Computed values

r2SCAN+U predicts that Ca4Zn3FeSi8O24 (P1) has a volume per atom of 11 Å³ per atom.
r2SCAN predicts that Y2Ru3Al (P63/mmc) has a resistivity × MFP, worst axis of 19.8 ×10⁻¹⁶ Ω m² and a current spin polarization of -10 %.
r2SCAN gives LaPt3B (Imma) an average Bader volume of La of 20.7 Å^3, an average Bader volume of Pt of 20.8 Å^3 and an average Bader volume of B of 7.0 Å^3.
r2SCAN predicts that Sc4HfN4 (I4/m) has a CIE L* of 64, an a* coordinate in CIELAB color space of 11, a CIE 1976 b* coordinate of 19 and a chroma C* of 22.
r2SCAN predicts that Ba3SrGe2 (Ibam) has an effective electron mass in the a direction of 0.090 m_e, an effective mass of electrons along the crystallographic c axis of 0.10 m_e and an electron effective mass along the b axis of 1.2 m_e.
HSE06 gives YF3 (P63cm) a theoretical VBM–CBM gap of 10.1 eV.
r2SCAN predicts that EuZnIO6 (P312) has a saturation magnetisation μ_0M_s of 0.60 T.
r2SCAN gives AsIO5 (Cc) an As 4s orbital occupancy per atom of 0.5, an As 4s-band center vs. VBM (occupied states) of -9.14 eV, an As 4p orbital occupancy per atom of 1.1, an As 4p-band center vs. VBM (occupied states) of -5.07 eV, an I 5p orbital occupancy per atom of 2.1 and an I 5p-band center vs. VBM (occupied states) of -5.68 eV.